Task: estimate the SCAN result for hexagonal Zr₆Ga₂Al (P6̄2m).
Answer: DOS near E_F (about ±0.2 eV) 1.145 states/eV per atom

Task: estimate the DFT (PBEsol) result for trigonal CsKAg₂Te₂ (P3̄m1).
Answer: formation enthalpy -0.62 eV/atom

Q: What does M05-2X give for triclinic Se₅S₃ (P1)?
A: The theoretical min. direct gap is 4.982 eV.

Q: What does DFT (LDA) give for tetragonal WRuIr₂ (P4/mmm)?
A: The formation enthalpy is -0.28 eV/atom.

Q: What does PET-OMat-S (machine-learned potential) give for monoclinic K₃NaSiCN₄ (Cm)?
A: The V/N is 19.9 A^3/atom.

Task: estimate the SG4 result for monoclinic Ba₃SrGe₂S₈ (Pm) (remark: doubtful).
Answer: m_e* 0.72 m_e

Q: What does DFT (PBEsol) give for cubic RuAl (P2₁3)?
A: The DOS near E_F (about ±0.2 eV) is 0.757 states/eV per atom.

Q: What does r2SCAN+D3(BJ) give for rhombohedral Sb₂S₂Te (R3̄m) (-0.75% biaxial strain in the (0001) plane)?
A: The V/N is 26.6 A^3/atom.

Q: What does LDA+SOC give for trigonal Al₆PAs₄Sb (P3m1) (remark: doubtful: the gap is so narrow that the bands may be inverted)?
A: The hole effective mass (harmonic mean over directions) is 0.252 m_e.

Q: What does DFT (LDA) give for orthorhombic Y₂Sc₂GaN₅ (Immm) (remark: doubtful: it includes the strain energy of another functional's geometry)?
A: The formation enthalpy is -1.76 eV/atom.

Q: What does r2SCAN+rVV10 give for tetragonal BaFe₂PAs (I4mm)?
A: The formation enthalpy is -0.60 eV/atom.

Q: What does DFT (r2SCAN) give for monoclinic Sr₂ZrTiO₆ (Pm)?
A: The formation enthalpy is -3.40 eV/atom.

Q: What does DFT (PBEsol) give for monoclinic GaAl₃N₃As (Pm) (+0.8% uniaxial strain along [100])?
A: The wavenumber of the lowest-lying optical phonon at the Brillouin zone centre (negative if imaginary) is 85.43 cm-1.

Q: What does DFT (r2SCAN) give for Sr3Sc2O6 (I4/mmm) (-2.4% biaxial strain in the (001) plane)?
A: The wavenumber of the lowest-lying optical phonon at the Brillouin zone centre (negative if imaginary) is 80.75 cm-1, the average electronic part of the relative permittivity is 3.761, the static refractive index n(0) averaged over directions is 1.939 and the Δn (n_e − n_o) is -0.018.

Task: estimate the hybrid DFT (HSE06) result for hexagonal Ba₃SrGa₄Si₄ (P6̄m2) (remark: without LO-TO splitting).
Answer: highest-frequency Γ mode without LO–TO splitting 360 cm-1

Q: What does AM05 give for BaCaBeN2 (Cmcm)?
A: The maximum zone-centre phonon frequency ω_max of the modelled cell is 1206 cm-1.

Q: What does AFQMC give for trigonal CsGaSbH (P3m1)?
A: The cohesive energy is 2.650 eV/atom.

Q: What does hybrid DFT (HSE06) give for NaCdIrH6 (F-43m)?
A: The lattice parameter a is 6.957 angstrom, the theoretical density is 6.583 g cm⁻³, the mean nearest-neighbour distance is 1.837 angstrom, the d_min(Cd–first shell) is 2.461 angstrom and the longest center-to-vertex distance in the Cd coordination polyhedron is 2.461 angstrom.

Q: What does DFT (PBEsol) give for tetragonal La₅In (P4/mmm)?
A: The formation enthalpy is -0.16 eV/atom.

Q: What does PET-OMAD-S (machine-learned potential) give for CaZnOTe (P63mc)?
A: The elastic stiffness constant C44 is 26.29 GPa, the Hill-averaged Poisson ratio is 0.277, the aggregate compressional wave velocity V_P is 4.439 km s⁻¹, the transverse elastic wave velocity in the polycrystal is 2.463 km s⁻¹ and the Debye temperature from elastic wave velocities is 297.0 K.

Q: What does MACE-MPA-0 (machine-learned potential) give for Na2Hf3ZrN6 (Cm)?
A: The formation enthalpy is -1.48 eV/atom.

Task: estimate the HSE06+D3(BJ) result for trigonal In₂Bi₂Se₅ (P3̄m1).
Answer: formation enthalpy -0.46 eV/atom

Q: What does DFT (PBEsol) give for monoclinic Hg₂Cd₂Se₃Te (Pm) (-1.5% biaxial strain in the (100) plane)?
A: The strain energy per atom is 3.365 meV atom⁻¹ and the mean in-plane stress σ_∥ (positive = tensile) is -1.210 GPa.

Task: estimate the HSE12s result for wolframite-type ScTaO₄.
Answer: theoretical energy gap 6.20 eV